DFT results

At the DFT-PBEsol level, delafossite ScCuO2 (R-3m) (-2.4% uniaxial strain along [1-100]) (remark: without LO-TO splitting) shows a highest optical phonon frequency at Γ of 696 1/cm.

According to DFT-r2SCAN, Pt5Au (P4/mmm) (+2.4% biaxial strain in the (001) plane) (remark: without LO-TO splitting) has a highest optical phonon frequency at Γ of 183 1/cm.